| Crystal | Space group | Theory | Result |
|---|---|---|---|
| C4H4BrKN2O3 | P21/c | r2SCAN+rVV10 | ΔE_hull 87 meV/atom; cohesive energy Ec 4.83 eV/atom; mass density 2.22 g/cm³ |
| monoclinic Ra2EuBiO6 | C2/m | r²SCAN | ΔE_hull 0.0 meV/atom; cohesive energy Ec 4.86 eV/atom; mass density 8.98 g/cm³; formation energy per atom including spin-orbit coupling -2.379 eV/atom |
| hexagonal La2RhPtP2 | P-6m2 | r²SCAN | heat of formation -1.47 eV/atom |
| orthorhombic Zr2TiGa2 | Immm | r²SCAN | max. atomic-sphere spin moment ms 0.63 μB |